First-principles data

Within HSE06 (relaxed in HSE06), a substitutional nitrogen impurity (N_O) in amorphous InGaZnO₄ prepared by melt quenching at 3 K/ps (at an O site with original In–O bond lengths of 2.06, 2.09 and 2.10 Å) (remark: a learned potential made the glass; not checked against measurements, and a related check on crystals missed; one site in one model) is found to have a transition level below conduction band (+1/0) of 1.24 eV, a transition level below conduction band (0/-1) of 0.44 eV, a transition level above valence band (+1/-1) of 1.86 eV, a transition level above valence band (+1/0) of 1.46 eV and a transition level above valence band (0/-1) of 2.26 eV.
Within HSE06 (relaxed in HSE06), a single F-for-O substitution in an amorphous oxide with cation composition In:Ga:Zn = 2:3:1 (O site coordinated by one Ga (1.91 Å), two Zn (1.95, 1.98 Å) and one In (2.20 Å) in the pristine host) (remark: a learned potential made the glass; not checked against measurements; one site in one model; the ion has left its site, so it's more like an interstitial near a neutral vacancy; a lower form of another sort isn't counted) is found to have a transition level below conduction band (+1/-1) of -0.15 eV.